| formula | space group | method | bulk modulus K [GPa] |
|---|---|---|---|
| orthorhombic lanthanum tantalate | - | DFT (PBEsol) | 133 |
| Pb2SnMgSe4 | Pm | DFT (PBEsol) | 23 |